First-principles data

orthorhombic ordered BaZr₀.₅Ti₀.₅O₃ (space group Amm2) by revPBE → atomic volume 15 Å³ per atom